Simulation summary

At the GGA-PBEsol level, D019 Mg3Y [P63/mmc] shows a volume of 24.4 Å³ per atom.
According to GGA-PBEsol, GeCu₂O₄ [No. 70] (+2% biaxial strain in the (110) plane) (remark: doubtful: it relaxed to a cell whose proportions differ from the given one's by over 8%) has a lowest optical phonon at the zone centre (negative if imaginary) of 95.17 cm⁻¹.